Simulation summary

## SiO2-covered GaN(1-100), O atom (bonded to 2 Si at 1.59 to 1.60 Å with an angle of 148°; 5.6 Å into the amorphous SiO2 from the interface) in a stack
PBEsol ΔSCF on HSE06 geometries results
remark: atoms' shifts narrowly missed their lab check; one small model of the interface
O 1s core-level shift with respect to the mean binding energy in the a-SiO2 interior: 0.05 eV
O 1s binding-energy shift in the initial-state approximation, referenced to the mean line inside the amorphous SiO2 layer: 0.07 eV
core-hole screening contribution to the O 1s shift with respect to the average line in the interior of the amorphous SiO2: -0.02 eV

## low-density amorphous InGaZnO4 (4.75 g/cm³), O atom (of a hydroxyl; neighbours Ga at 2.04 Å (which has 5 O), In at 2.26 Å (5 O), In at 2.42 Å (6 O); H at 0.976 Å; 0.98 Å from the defect) at interstitial H (charge +1; as a hydroxyl; nearest metals Ga at 2.5 Å, In at 2.8 Å, In at 2.9 Å, In at 3.0 Å and In at 3.0 Å)
r²SCAN ΔSCF results
remark: a learned potential made the glass; includes a lasting rearrangement of the glass; without the cell's charged background, about 0.2 eV higher per unit of positive charge
O 1s core-level binding energy shift relative to the O average in the defect-free film: 1.25 eV

## pristine (010) facet of Pnma NiSi (smallest lattice constant b), O atom (bonded to 2 Si of the surface; one of 2 alike) of reacted O2 (split into 2 × O (on Si)), 0.89 nm⁻² coverage
PBEsol ΔSCF on r²SCAN+rVV10 geometries results
remark: not checked against measurements; the thin slab distorts; the surface is metastable, as it has a lower form; other products may be lower
O 1s CLS relative to O coordinated to 2 H in an isolated H2O molecule, with the pre-adsorption surface work function added: -4.62 eV

## HfO2 on Si(110) with an interfacial SiO2 layer, O atom (bonded to 1 H at 0.97 Å and 2 Hf at 2.08 to 2.10 Å; bonded to the added H; 1.6 Å into the amorphous HfO2 from the SiO2/HfO2 interface nearest the channel's lower face) at interstitial H (charge +1; 1.0 Å into the amorphous HfO2 from the SiO2/HfO2 interface nearest the channel's lower face) in a stack
PBEsol ΔSCF on HSE06 geometries results
remark: atoms' shifts narrowly missed their lab check; one small model of the interface
change in the same atom's O 1s binding energy on introducing the defect: 2.44 eV
initial-state contribution to the O 1s core-level shift relative to the same atom without the defect: 1.64 eV
final-state component of the O 1s CLS vs. the same atom in the defect-free cell: 0.80 eV

## amorphous Hf0.5Zr0.5O2 on amorphous SiO2, O atom (bonded to 3 Zr at 2.03 to 2.12 Å; 5.6 Å into the amorphous Hf0.5Zr0.5O2 from the interface) in a stack
HSE06 ΔSCF results
remark: atoms' shifts narrowly missed their lab check; one small model of the interface
O 1s core-level shift with respect to the mean binding energy in the a-Hf0.5Zr0.5O2 interior: -0.41 eV

## amorphous SiO2 with 4.1 OH per nm², O atom (bonded to C and Ti, and to Si of the surface) of intact adsorbed Ti(OMe)4, coverage 0.69 per nm²
r²SCAN ΔSCF on r²SCAN+rVV10 geometries results
remark: not checked against measurements; one small patch, and a learned potential made the glass; the surface is metastable, as it has a lower form
core-level O 1s binding-energy shift (relative to O bonded to C and Ti in gaseous Ti(OMe)4): 1.55 eV
initial-state part of the O 1s shift (relative to O bonded to C and Ti in gaseous Ti(OMe)4): 1.83 eV
final-state (screening) part of the O 1s shift (relative to O bonded to C and Ti in gaseous Ti(OMe)4): -0.28 eV

## amorphous In-Ga-Zn oxide (In:Ga:Zn = 2:1:2), O atom (neighbours In at 2.09 Å (which has 6 O), In at 2.09 Å (4 O), In at 2.10 Å (6 O); 2.4 Å from the defect) at interstitial H (charge -1; as H on metal; nearest metals Ga at 1.7 Å, Ga at 1.8 Å, In at 2.7 Å, Zn at 3.0 Å and Ga at 3.3 Å)
LAK ΔSCF on r²SCAN geometries results
remark: not checked against measurements; a learned potential made the glass; usually not the lowest form at this charge; without the cell's charged background, about 0.2 eV higher per unit of positive charge
O 1s core-level binding energy shift relative to the O average in the defect-free film: -0.74 eV

## amorphous Al2O3 on amorphous InGaZnO4, O atom (bonded to 3 Al at 1.83 to 1.89 Å; 2.7 Å from the defect's centre; 1.3 Å into the amorphous Al2O3 from the interface) at Sn on Ga's site with added H (charge +2; 0.5 Å into the amorphous InGaZnO4 from the interface) in a stack
r²SCAN ΔSCF on HSE06 geometries results
remark: atoms' shifts narrowly missed their lab check; one small model of the interface; includes a wider rearrangement of the stack; atoms move off their sites
change in the same atom's O 1s binding energy on introducing the defect: -0.66 eV

## (010)-oriented monoclinic HfO2 between (110)-oriented tungsten electrodes with an additional 5.6 oxygen atoms per square nanometre, O atom (bonded to 4 Hf at 2.06 to 2.57 Å; 4.3 Å into the monoclinic HfO2(010) from the electrode's outer plane) in a stack
r²SCAN ΔSCF results
remark: atoms' shifts narrowly missed their lab check; one small model of the interface; the shift's zero is unsure by a few tenths of an eV
ΔEB(O 1s) relative to the m-HfO2(010) average taken 3–5.5 Å from the metal electrode: 0.02 eV

## amorphous oxide of Ga and Zn in the atomic ratio 5:1, O atom (neighbours Ga at 1.82 Å (which has 4 O), Ga at 1.85 Å (4 O), Zn at 2.05 Å (5 O)), melt-quench model no. 2, without defects
r²SCAN ΔSCF results
remark: not checked against measurements; a learned potential made the glass
O 1s core-level binding energy shift relative to the O average in the defect-free film: -0.08 eV

## amorphous Al2O3 film on amorphous InGaZn4O7, O atom (bonded to 2 Al at 1.84 to 1.94 Å and 2 Zn at 2.04 to 2.09 Å; 3.1 Å from the defect's centre; 0.1 Å into the amorphous Al2O3 from the interface) at C on O's site with added H (charge 0; spin moment 1 μB; 1.4 Å into the amorphous InGaZn4O7 from the interface) in a stack
PBEsol ΔSCF on HSE06 geometries results
remark: atoms' shifts narrowly missed their lab check; one small model of the interface; the mean of any spin-split line; includes a wider rearrangement of the stack; a lower structure may be missing
change in the same atom's O 1s binding energy on introducing the defect: -0.07 eV

## amorphous Al2O3 layer on beta-Ga2O3(-201), O atom (bonded to 3 Al at 1.74 to 1.90 Å; 2.6 Å from the defect's centre; 4.7 Å into the amorphous Al2O3 from the interface) at an O vacancy (charge +2; 5.4 Å into the amorphous Al2O3 from the interface) in a stack
r²SCAN ΔSCF on HSE06 geometries results
remark: atoms' shifts narrowly missed their lab check; one small model of the interface; the glass has partly ordered; includes a wider rearrangement of the stack; atoms move off their sites; includes this model's interface dipole
core-level O 1s binding-energy shift (relative to the mean line inside the β-Ga2O3 without the defect): 0.68 eV